Simulation summary

Crystal  Symmetry  Case  Method  Remark  Result
Mo1 W3  P4/mmm, no. 123  -  PBEsol  -  phonon-limited resistivity at 300 K 6 μΩ cm
SrSn4Se2S3  Immm  on the lattice of SrPb4Se2S3  r2SCAN  doubtful  mean electronic relative permittivity 16.79; long-wavelength refractive index (mean over directions) 4.098
TiRu2  P-6m2  on the lattice of MoRu2  vdW-DF3-opt2  -  density of states within about 0.2 eV of the Fermi level 1.150 states/eV per atom
Br6 Mg1 Sn1  R-3, no. 148  -3% (0001) biaxial strain  LDA  -  volume 26 Å³/atom
Be2 Ca1 P2  P-3m1, no. 164  -  PBEsol  -  formation energy -0.8 eV/atom
BiSbO3  Pna21  +1.5% uniaxial strain along [100]  SevenNet-0 (machine-learned potential)  -  volume 19 Å³/atom
cubic perovskite CsMgCl3  Pm-3m  at 1 GPa  PBEsol  without LO-TO splitting  highest zone-center phonon frequency 268 cm-1
Ag1 Cs1 Te1  P-6m2, no. 187  -  LDA  -  mean electron effective mass 0.07 m_e